Calculated properties

PET-OMat-S (machine-learned potential) run on (11-20) InAg surface in P-6m2, No. 187, 8.1 Å slab finished: surface energy = 0.41 J/m²
PET-MAD-S 1.6 (machine-learned potential) run on ordered In0.75Ga0.25Sb0.25P0.75 in R3m, No. 160, V_Ga⁰, supercell size: 32 atoms, reference: pure elements finished: formation energy = 2.34 eV
DFT (LDA) run on (11-20) wurtzite beryllium selenide surface in P6_3mc, No. 186, 11.0 Å slab finished: electron affinity = 3.25 eV
DFT-PBE run on PtSnSSe3 in P3m1, No. 156, S_i⁰, supercell size: 24 atoms, reference: pure elements (remark: doubtful: it includes the strain energy of another functional's geometry) finished: formation energy = 2.29 eV
PET-MAD-S 1.6 (machine-learned potential) run on Lu in P63/mmc, (11-20) surface, 6.9 Å film finished: surface energy = 1.26 J/m²
DFT (LDA) run on TiBr3 (titanium tribromide) in P-1, No. 2, 2D form, 1-layer finished: magnetic moment = 0.25 μB per atom
DFT-PBE run on nadorite (PbSbO2Cl), Ga_Pb, on 1 of 6 sublattice sites finished: lattice constant a = 5.624 Å, lattice constant b = 12.61 Å, lattice constant c = 5.491 Å, mean distance from the doped site to its 4 nearest neighbours = 2.114 Å, change in volume per atom = -1.211 %
rVV10 run on (100) ordered W0.6Mo0.4Si2 surface in C2/m, No. 12, 8.3 Å slab (remark: doubtful: it includes the strain energy of another functional's geometry) finished: surface energy = 2.50 J/m²
DFT (LDA) run on MnP (manganese phosphide) in Pnma, No. 62, (100) surface, 10.3 Å slab finished: density of states within about 0.2 eV of the Fermi level = 0.733 states/eV per atom, spin polarisation near the Fermi level = -12.80 %, largest spin moment on one atom = 2.497 μB
SevenNet-0 (machine-learned potential) run on BeAl2Ni3 in P-3m1 finished: volume = 11.1 Å³ per atom
DFT (LDA) run on (0001) dhcp aluminum surface in P6_3/mmc, No. 194, 16.5 Å slab finished: surface energy = 0.97 J/m²; vs experimental value: Al (Fm-3m): mean surface energy 1.08 J/m² (at the melting point)
DFT-PBEsol run on (110) beta-CuPd surface, 14.7 Å slab finished: surface energy = 1.76 J/m²
revPBE run on Fe2B (diiron boride) in I4/mcm, No. 140, Mn_Fe, x_Mn = 25% finished: density of states within about 0.4 eV of the Fermi level = 0.907 states/eV per atom, spin polarisation near the Fermi level = 5.92 %, net spin moment of the cell = 5.816 μB, largest spin moment on one atom = 1.764 μB
MACE-MPA-0+D3(BJ) (machine-learned potential) run on BiSbSeTe2 in R3m, No. 160 finished: bulk modulus = 36 GPa
DFT-PBEsol run on Mn2Mg2N in Cmmm, No. 65 finished: density of states within about 0.4 eV of the Fermi level = 0.692 states/eV per atom, largest spin moment on one atom = 3.828 μB
DFT-PBEsol run on InSc2, (10-10)-oriented film, around 9 Å in thickness finished: density of states within about 0.2 eV of the Fermi level = 0.990 states/eV per atom
DFT (r2SCAN) run on ordered Mg0.5Zn0.5Cl2 in Pc, No. 7 finished: volume = 26.7 Å³ per atom
PET-OMat-S (machine-learned potential) run on (0001) Ni2Fe3 surface in R-3m, No. 166, 8.1 Å slab finished: surface energy = 2.22 J/m²
r²SCAN+D3(BJ) run on ordered Sn0.5Si0.5Ge2N4 in C2/m, No. 12 finished: theoretical band gap = 1.96 eV
DFT (r2SCAN) run on YNbO4 (yttrium niobate) in P2_1, No. 4, Hf_Y, on 1 of 4 sublattice sites finished: net spin moment of the cell = 1 μB, largest spin moment on one atom = 0.240 μB
DFT-PBEsol run on AuPd in R-3m, No. 166, Ag_Au, biaxial ε_∥ = +0.8% in (0001) ({111} in cubic indices), 25% Ag (remark: doubtful) finished: density of states within about 0.4 eV of the Fermi level = 0.599 states/eV per atom
DFT-PBE run on GeSi2N4 in Pm, No. 6, V_Ge⁰ (site 2 of 2), 28-atom supercell finished: theoretical widest gap near the Fermi level = 2.845 eV, theoretical gap between filled and empty levels = 0.000 eV
PBE+D3(BJ) run on Hf2PS2Cl in Pm, sheet, 1 layer finished: formation energy = -1.30 eV per atom
DFT-PBE run on TaSiC2 in P3m1, No. 156, Si-site vanadium (site 3 of 3), on 1 of 9 sublattice sites (remark: doubtful: it includes the strain energy of another functional's geometry) finished: substitution energy = -0.02 eV